First-principles data

| Formula | Symmetry | Functional | Remark | net spin moment [μB/atom] |
|---|---|---|---|---|
| tetragonal Sr2YSnN3 | #121 | r2SCAN | - | 0.0 |
| triclinic Ga5BiP4 | #1 | r²SCAN+rVV10 | - | 0.0 |
| LaAuGe | P63mc | r2SCAN | - | 0.0 |
| tetragonal BaYNiO4 | #123 | r²SCAN+U | - | 0.0 |
| GaCrVO4 | Imma | r²SCAN+U | - | 0.0 |
| monoclinic Ti3WN6 | #12 | r2SCAN | - | 0.0 |
| tetragonal ScZr2Nb2Mn4Fe4Al2 | #82 | r2SCAN | the magnetic order is undecided | 0.0 |
| orthorhombic Y2ScFe6Os3B6 | #21 | r2SCAN | - | 0.2 |